DFT results

With DFT-PBEsol, we obtain for anatase TiO2 with 6 Sn for Ti in 8 formula units (one quasi-random cell, stress-free, space group C2/m, the ideal anatase cell's axes a ≤ b, single domain at 0 K and fixed strain) (remark: the same calculation in r2SCAN+rVV10 missed its lab check) a dielectric constant along b between fields of ±1 MV/cm of 15.5, an induced polarization ΔP along b at E = 1 MV/cm of 1.28 μC/cm² and a Wst (1 MV/cm, E ∥ b) of 0.64 J/cm³.
With DFT-PBEsol, we obtain for an anatase cell of 8 TiO2 units with 2 Ga and 2 Ta occupying Ti positions (most stable of the configurations tested, unstressed C2/m structure, axes as in ideal anatase with a ≤ b, single-domain constant-strain values at 0 K) (remark: the same calculation in r2SCAN+rVV10 missed its lab check) an a-axis relative permittivity between −1 and +1 MV/cm of 39.2, a change in a-axis polarization from 0 to 1 MV/cm of 3.38 μC/cm² and an energy stored per unit volume at 1 MV/cm in the a direction of 1.68 J/cm³.
With r2SCAN+rVV10 with PBEsol's Born charges and ε∞, we obtain for an anatase cell of 12 TiO2 units with 2 Zn and 4 Ta occupying Ti positions (most stable of the configurations tested, unstressed P-1 structure, axes as in ideal anatase with a ≤ b, single-domain constant-strain values at 0 K) (remark: this method missed its lab check) an a-axis relative permittivity between −1 and +1 MV/cm of 42.0, a change in a-axis polarization from 0 to 1 MV/cm of 3.63 μC/cm² and an energy stored per unit volume at 1 MV/cm in the a direction of 1.81 J/cm³.
With r2SCAN+rVV10 with PBEsol's Born charges and ε∞, we obtain for rutile TiO2 with 2 Al for Ti and 1 O vacancy in 16 formula units (lowest arrangement found, (101) film at +2% biaxial strain, space group P1, the ideal rutile cell's axes, single domain at 0 K and fixed strain) (remark: this method missed its lab check; the rutile cell can't hold a distortion that may lower it; for one orientation of the dopants; seems to include a switch that may be irreversible; the cell is polar, so this may be a frozen ferroelectric's response; undoped rutile TiO2 comes out much too soft) a cross-plane relative permittivity εr from the D–E chord between ±1 MV/cm of 212, a polarisation response to a 1 MV/cm field normal to the film, in the less polarisable sense of 10.24 μC/cm² and an out-of-plane energy storage density at 1 MV/cm (stiffer polarity) of 4.60 J/cm³.
With DFT (LDA), we obtain for perovskite-type SrTiO3 in which barium replaces 4 of the strontium atoms in 8 formula units (one quasi-random cell, (001) film clamped to the lattice of LaNiO3, space group P42mc, pseudocubic axes a ≤ b, single domain at 0 K and fixed strain) (remark: the same calculation in r2SCAN+rVV10 missed its lab check; functionals give different forms of the perovskite cell; for one orientation of the dopants; the cell is polar, so this may be a frozen ferroelectric's response; omits the quantum motion that keeps real SrTiO3 non-polar) a cross-plane relative permittivity εr from the D–E chord between ±1 MV/cm of 21.2, a polarisation response to a 1 MV/cm field normal to the film, in the less polarisable sense of 1.73 μC/cm² and an out-of-plane energy storage density at 1 MV/cm (stiffer polarity) of 0.86 J/cm³.
With r2SCAN+rVV10 with PBEsol's Born charges and ε∞, we obtain for the perovskite compound SrTiO3 ((110) film at -0.5% biaxial strain, space group Cm, pseudocubic axes a ≤ b, single domain at 0 K and fixed strain) (remark: this method missed its lab check; functionals disagree on whether it's polar; seems to include a switch that may be irreversible; the cell is polar, so this may be a frozen ferroelectric's response; its symmetry isn't settled; omits the quantum motion that keeps real SrTiO3 non-polar) a cross-plane relative permittivity εr from the D–E chord between ±1 MV/cm of 260, a polarisation response to a 1 MV/cm field normal to the film, in the less polarisable sense of 15.38 μC/cm² and an out-of-plane energy storage density at 1 MV/cm (stiffer polarity) of 5.45 J/cm³.
With DFT (LDA), we obtain for a SrTiO3/CaZrO3 superlattice (perovskite structure, (111) orientation) (1 and 1 cation planes in turn, stress-free, space group Pc, pseudocubic axes a ≤ b ≤ c, single domain at 0 K and fixed strain) (remark: the same calculation in r2SCAN+rVV10 missed its lab check; the cell is polar, so this may be a frozen ferroelectric's response; omits the quantum motion that keeps real SrTiO3 non-polar) an effective dielectric permittivity across the layers for a field swing of ±1 MV/cm of 50.2, a polarization induced by 1 MV/cm (normal to the layers, in the stiffer sense) of 4.21 μC/cm², an energy density stored at 1 MV/cm (normal to the layers, in the stiffer sense) of 2.08 J/cm³, a polarization induced by 1 MV/cm (normal to the layers, in the softer sense) of 4.50 μC/cm² and an energy density stored at 1 MV/cm (normal to the layers, in the softer sense) of 2.27 J/cm³.
Calculations on rutile-phase TiO2 containing 2 Al in place of Ti and 1 vacant O site per 16 formula units (lowest arrangement found, (101) film clamped to the lattice of IrO2, space group Cm, the ideal rutile cell's axes, single domain at 0 K and fixed strain) with DFT (LDA) (remark: the same calculation in r2SCAN+rVV10 missed its lab check; the rutile cell can't hold a distortion that may lower it; functionals give different space groups; for one orientation of the dopants; the cell is polar, so this may be a frozen ferroelectric's response; undoped rutile TiO2 comes out much too soft) yield a cross-plane relative permittivity εr from the D–E chord between ±1 MV/cm of 167, a polarisation response to a 1 MV/cm field normal to the film, in the less polarisable sense of 14.57 μC/cm² and an out-of-plane energy storage density at 1 MV/cm (stiffer polarity) of 6.03 J/cm³.
Calculations on rutile TiO2 ((101) film clamped to the lattice of MoO2, space group P1, the ideal rutile cell's axes, single domain at 0 K and fixed strain) with DFT-PBEsol (remark: the same calculation in r2SCAN+rVV10 missed its lab check; undoped rutile TiO2 comes out much too soft) yield a cross-plane relative permittivity εr from the D–E chord between ±1 MV/cm of 138, a polarisation response to a 1 MV/cm field normal to the film, in the less polarisable sense of 12.05 μC/cm² and an out-of-plane energy storage density at 1 MV/cm (stiffer polarity) of 6.05 J/cm³.
With r2SCAN+rVV10 with PBEsol's Born charges and ε∞, we obtain for rock-salt MgO with 4 Be for Mg in 16 formula units (one quasi-random cell, (001) film at +2% biaxial strain, space group P1, pseudocubic axes a ≤ b, single domain at 0 K and fixed strain) (remark: not checked against measurements; r2SCAN+rVV10 misses the rise in permittivity seen in real (Be,Mg)O films) a cross-plane relative permittivity εr from the D–E chord between ±1 MV/cm of 8.73, a P(1 MV/cm) − P(0) along the film normal of 0.68 μC/cm² and a stored energy density at an out-of-plane field of 1 MV/cm of 0.34 J/cm³.
Calculations on the perovskite compound CaHfO3 ((111)-oriented film under 0% biaxial strain, space group P21/c, pseudocubic axes with a ≤ b ≤ c, single domain, 0 K, constant strain) with DFT (LDA) (remark: not checked against measurements) yield a cross-plane relative permittivity εr from the D–E chord between ±1 MV/cm of 30.3, a P(1 MV/cm) − P(0) along the film normal of 2.60 μC/cm² and a stored energy density at an out-of-plane field of 1 MV/cm of 1.30 J/cm³.
Calculations on perovskite-type SrTiO3 in which barium replaces 4 of the strontium atoms in 8 formula units (one quasi-random cell, (111) film at +2% biaxial strain, space group Cc, pseudocubic axes a ≤ b ≤ c, single domain at 0 K and fixed strain) with DFT (LDA) (remark: the same calculation in r2SCAN+rVV10 missed its lab check; for one orientation of the dopants; the cell is polar, so this may be a frozen ferroelectric's response; omits the quantum motion that keeps real SrTiO3 non-polar) yield a cross-plane relative permittivity εr from the D–E chord between ±1 MV/cm of 84.6, a polarisation response to a 1 MV/cm field normal to the film, in the less polarisable sense of 6.75 μC/cm² and an out-of-plane energy storage density at 1 MV/cm (stiffer polarity) of 3.37 J/cm³.
With DFT (LDA), we obtain for a TiO2/SnO2 superlattice (rutile phase, (110) stacking) (1 and 3 cation planes in turn, stress-free, space group Pm, the ideal rutile cell's axes a ≤ b, single domain at 0 K and fixed strain) (remark: the same calculation in r2SCAN+rVV10 missed its lab check; undoped rutile TiO2 comes out much too soft) an effective dielectric permittivity across the layers for a field swing of ±1 MV/cm of 16.3, a change in cross-plane polarization from 0 to 1 MV/cm of 1.36 μC/cm² and a dielectric energy density under a field of 1 MV/cm applied normal to the layers of 0.67 J/cm³.
Calculations on perovskite SrTiO3 with 4 Ca for Sr in 8 formula units (one quasi-random cell, (001) film at -1% biaxial strain, space group Pm, pseudocubic axes a ≤ b, single domain at 0 K and fixed strain) with r2SCAN+rVV10 with PBEsol's Born charges and ε∞ (remark: this method missed its lab check; the perovskite cell's tilts and polarity may come from its cation order; for one orientation of the dopants; seems to include a switch that may be irreversible; the cell is polar, so this may be a frozen ferroelectric's response; omits the quantum motion that keeps real SrTiO3 non-polar) yield a cross-plane relative permittivity εr from the D–E chord between ±1 MV/cm of 334, a polarisation response to a 1 MV/cm field normal to the film, in the less polarisable sense of 5.16 μC/cm² and an out-of-plane energy storage density at 1 MV/cm (stiffer polarity) of 2.42 J/cm³.
With DFT (LDA), we obtain for rutile TiO2 with 2 Al for Ti and 1 O vacancy in 8 formula units (lowest arrangement found, (101) film at +1% biaxial strain, space group P1, the ideal rutile cell's axes, single domain at 0 K and fixed strain) (remark: the same calculation in r2SCAN+rVV10 missed its lab check; undoped rutile TiO2 comes out much too soft) a cross-plane relative permittivity εr from the D–E chord between ±1 MV/cm of 59.3, a polarisation response to a 1 MV/cm field normal to the film, in the less polarisable sense of 5.09 μC/cm² and an out-of-plane energy storage density at 1 MV/cm (stiffer polarity) of 2.50 J/cm³.
Calculations on Zr-doped rutile TiO2 (1 Zr replacing Ti in 8 formula units) (stress-free, space group C2/m, the ideal rutile cell's axes a ≤ b, single domain at 0 K and fixed strain) with DFT (LDA) (remark: the same calculation in r2SCAN+rVV10 missed its lab check; undoped rutile TiO2 comes out much too soft) yield a differential permittivity along c averaged over fields from −1 to +1 MV/cm of 202, an induced polarisation along the c axis at 1 MV/cm of 17.78 μC/cm² and a stored energy density at 1 MV/cm along the c axis of 8.49 J/cm³.